DFT results

Formula & Case & Theory & Mean length of the Al-Al bonds anchoring it to the surface, before the kick [angstrom] & Bond length d_F–Al to the substrate before the impulse [angstrom] & d_Al–F (intragroup, before kick) [angstrom] & pre-recoil total Bader charge of the fragment [e] & pre-recoil Bader charge Q$_{B}$ of the Al that receives the kick [e] & avg. Bader charge (bonded Al neighbors, pre-kick) [e] \\
\hline
clean Al(100) + 0.8 F/nm² & recoil ejection of AlF from the surface, kick along the outward normal to the group AlF as a whole with ligands that it shared with its neighbours, which has 8 Al-Al and 1 F-Al bonds to the surface and whose Al lies 1.16 Å below the highest atom, 1.27 nm² cell at 0 K & r2SCAN & 2.86 & 1.86 & 1.87 & -0.43 & 0.55 & 0.06 \\